Calculated properties

When a sheet of KOsOCl4 (C2/m) (1 layer) is calculated with r²SCAN+D3(BJ), the cleavage energy is 0.25 J/m².
When an ultrathin sheet of monoclinic IrPS3Se (C2/m, No. 12) (1 layer) is calculated with r²SCAN+D3(BJ), the cleavage energy is 0.34 J/m².
We ran MACE-MPA-0+D3(BJ) (machine-learned potential) on a sheet of ScAgP2Se6 (P-31c) (2 layers) and found that its cleavage energy is 0.40 J/m².
We ran rVV10 on an ultrathin sheet of trigonal Ca2CdI6 (P-31m, No. 162) (4 layers) and found that its cleavage energy is 0.26 J/m².
We ran r²SCAN+rVV10 on an ultrathin sheet of monoclinic Mg2BrI3 (Pm, No. 6) (2 layers) and found that its cleavage energy is 0.19 J/m².
When an ultrathin sheet of trigonal germanium monosulfide (P3m1, No. 156) (3 layers) is calculated with r²SCAN+rVV10, the cleavage energy is 0.34 J/m².
When an ultrathin sheet of monoclinic Ga6Te4SeS (Cm, No. 8) (2 layers) is calculated with rVV10, the cleavage energy is 0.36 J/m².
When a sheet of Bi2In2Sb2Te9 (C2/m) (1 layer) is calculated with r²SCAN+D3(BJ), the cleavage energy is 0.32 J/m².
We ran SevenNet-l3i5+D3(BJ) (machine-learned potential) on an ultrathin sheet of monoclinic Sn3S4Se2 (C2/m, No. 12) (2 layers) and found that its cleavage energy is 0.33 J/m².
We ran r²SCAN+D3(BJ) on a sheet of CaSb2O4 (C2/m) (1 layer) and found that its cleavage energy is 0.34 J/m².
When a sheet of ScAlCl6 (R3) (1 layer) is calculated with PET-OMat-S+D3(BJ) (machine-learned potential), the cleavage energy is 0.18 J/m².
When a sheet of MnS2 (R-3m) (1 layer) is calculated with LDA, the cleavage energy is 0.12 J/m².